Simulation summary

a Si vacancy near the interface of nitrided SiO2 on the polar faces of 4H-SiC, 0.6 Å into the 4H-SiC from interface 1, the Si face, (0001), of 4H-SiC against nitrided SiO2, at a site bonded to 3 C + 1 N by HISS (remark: one site in one model; the same calculation in HSE06 missed its lab check) → thermodynamic transition level ε(-2/-3) relative to the 4H-SiC valence band maximum 3.43 eV
interstitially incorporated O close to where the Al₂O₃ film meets the 4H-SiC(0001) substrate, 0.4 Å into the amorphous Al2O3 from interface 2, the C face, (000-1), of 4H-SiC against Al2O3, bonded to 3 Si at charge +2, bonded to 2 Al + 1 C at charge -2 by HISS (remark: one site in one model; a metastable level in HSE06; includes a wider rearrangement of the stack; the defect moves or rebonds away from this site; its depth differs with its charge; the same calculation in HSE06 missed its lab check) → thermodynamic transition level ε(+2/+1) relative to the 4H-SiC valence band maximum 2.24 eV, thermodynamic transition level ε(+1/0) relative to the 4H-SiC valence band maximum 1.63 eV